Calculated properties

r2SCAN meta-GGA predicts that rhombohedral Na3TlF6 [R-3, no. 148] has an energy above hull of 13 meV/atom, a cohesive energy of 3.66 eV/atom, a density of 4.36 g/cm³ and a formation energy with spin-orbit coupling of -2.590 eV/atom.
r2SCAN meta-GGA predicts that L12 Mn3Rh [Pm-3m] has an interband ε2 (3 eV) of 16 and an interband ε2 (5 eV) of 8.9.
r2SCAN meta-GGA gives La2IrGa2 [C2/m] an elastic constant (C44) of 28.1 GPa, an elastic constant (C55) of 34.9 GPa, an elastic constant (C66) of 17.6 GPa, an elastic constant (C15) of -3.3 GPa, an elastic constant (C25) of -4.1 GPa and an elastic constant (C35) of -12.9 GPa.
r2SCAN meta-GGA gives monoclinic Y3BiO3 [C2/m, no. 12] an elastic constant (C11) of 159 GPa, an elastic constant (C12) of 77.9 GPa, an elastic constant (C13) of 62.1 GPa, an elastic constant (C22) of 199 GPa, an elastic constant (C23) of 79.8 GPa and an elastic constant (C33) of 147 GPa.
r2SCAN meta-GGA gives tetragonal YZr4Ir5 [P4/mmm, no. 123] a mean Bader charge (Y) of 1.69 e, a mean Bader charge (Zr) of 1.75 e and a mean Bader charge (Ir) of -1.74 e.
r2SCAN meta-GGA predicts that BaPdAl3 [Cmcm] has a resistivity times mean free path along worst axis of 26.3 ×10⁻¹⁶ Ω m².
r2SCAN+rVV10 gives monoclinic CoPt3Bi8 [P2/m, no. 10] a plasma frequency of 3.82 eV, a rms Fermi velocity of 6.64 ×10⁵ m/s, a resistivity times mean free path of 24.1 ×10⁻¹⁶ Ω m², a lowest plasma frequency of 3.24 eV, a highest plasma frequency of 4.42 eV and a resistivity times mean free path along best axis of 17.9 ×10⁻¹⁶ Ω m².
r2SCAN+rVV10 predicts that monoclinic CsScP2Se7 [C2, no. 5] has an electron mass (at 3° from the normal to the bc plane) of 0.32 m_e, an electron mass (along b) of 0.47 m_e and an electron mass (at 3° from c) of 3.8 m_e.